Computed values

Q: What does HSE06 on r2SCAN geometries give for a Ga atom (bonded to 3 O; to 4 O without the defect; 1.73 Å from the defect) at an O vacancy (charge 0; the missing O was bonded to 2 Ga and 1 Zn; nearest metals Zn at 1.3 Å, Ga at 1.6 Å, Ga at 1.7 Å, Ga at 3.5 Å and In at 3.8 Å) in amorphous InGaZnO4 of low density (4.75 g/cm³) (remark: such values missed their lab check; a learned potential made the glass)?
A: The quadrupole coupling C_Q of ⁷¹Ga is 15.2 MHz.

Task: estimate the LAK on r2SCAN geometries result for a Ga atom (bonded to 4 O; 3.14 Å from the defect) at an O vacancy (charge 0; the missing O was bonded to 3 Ga; nearest metals Ga at 1.6 Å, Ga at 1.6 Å, Ga at 3.0 Å, Ga at 3.1 Å and Ga at 3.8 Å) in amorphous Ga<sub>2</sub>O<sub>3</sub> (remark: such values missed their lab check; a learned potential made the glass; the sign means little, as η is near 1).
Answer: quadrupole coupling C_Q of ⁷¹Ga -28.6 MHz

Q: What does r2SCAN give for a Ga atom (bonded to 4 O; to 5 O without the defect; 2.13 Å from the defect) at an O vacancy holding one H (charge +1; as H on metal; the missing O was bonded to 1 In, 2 Ga and 1 Zn; nearest metals Ga at 1.8 Å, Ga at 2.1 Å, In at 2.2 Å, Zn at 2.4 Å and Zn at 3.6 Å) in amorphous mixed oxide of indium, gallium and zinc in the atomic proportions 1:2:1 (remark: such values missed their lab check; a learned potential made the glass)?
A: The quadrupole coupling C_Q of ⁷¹Ga is 22.2 MHz and the field-gradient asymmetry η is 0.83.

Q: What does HSE06 on r2SCAN geometries give for a Ga atom (neighbours O at 1.85, 1.88, 1.89, 1.93 and 2.26 Å; nearest metal Ga at 3.08 Å; 3.48 Å from the defect) at interstitial H (charge +1; as a hydroxyl; nearest metals Ga at 2.3 Å, Ga at 2.4 Å, Zn at 2.4 Å, Ga at 2.7 Å and Ga at 2.8 Å) in amorphous Ga-Zn oxide (Ga:Zn = 5:1) (remark: such values missed their lab check; a learned potential made the glass; the sign means little, as η is near 1)?
A: The quadrupole coupling C_Q of ⁷¹Ga is -10.3 MHz and the field-gradient asymmetry η is 0.98.

Task: estimate the HSE06 on r2SCAN geometries result for a Ga atom (bonded to 4 O; 1.69 Å from the defect) at an O vacancy (charge +2; the missing O was bonded to 1 In and 2 Ga; nearest metals Ga at 1.7 Å, Ga at 1.8 Å, In at 2.1 Å, Ga at 3.0 Å and Ga at 3.2 Å) in amorphous ternary oxide containing indium and gallium in a mole ratio of 1 to 1 (remark: such values missed their lab check; a learned potential made the glass).
Answer: quadrupole coupling C_Q of ⁷¹Ga 15.8 MHz

Q: What does r2SCAN give for a Ga atom (bonded to 4 O; 3.06 Å from the defect) at an O vacancy holding two H (charge +2; as one H on metal and a hydroxyl; the missing O was bonded to 2 Ga and 1 Zn; nearest metals Ga at 1.7 Å, Zn at 1.9 Å, Ga at 2.5 Å, Ga at 3.1 Å and In at 3.5 Å) in amorphous mixed oxide of indium, gallium and zinc in the atomic proportions 1:3:2 (remark: such values missed their lab check; a learned potential made the glass)?
A: The quadrupole coupling C_Q of ⁷¹Ga is 12.9 MHz and the field-gradient asymmetry η is 0.53.

Q: What does LAK on r2SCAN geometries give for a Ga atom (bonded to 4 O; 2.08 Å from the defect) at an O vacancy holding one H (charge -1; as H on metal; the missing O was bonded to 1 In, 2 Ga and 1 Zn; nearest metals Zn at 1.5 Å, Ga at 1.8 Å, Ga at 2.1 Å, Zn at 2.6 Å and In at 3.6 Å) in amorphous In-Ga-Zn oxide (In:Ga:Zn = 2:3:1) (remark: such values missed their lab check; a learned potential made the glass; metals trap two of the electrons, and in HSE06 such forms are almost never as stable as charge +1; the sign means little, as η is near 1)?
A: The quadrupole coupling C_Q of ⁷¹Ga is -25.4 MHz.

Q: What does r2SCAN give for a Ga atom (bonded to 5 O at 1.87 to 2.04 Å) in amorphous mixed oxide of indium, gallium and zinc in the atomic proportions 2:1:2 (sample 2, generated by quenching, no defect introduced) (remark: such values missed their lab check; a learned potential made the glass)?
A: The quadrupole coupling C_Q of ⁷¹Ga is 13.1 MHz and the field-gradient asymmetry η is 0.86.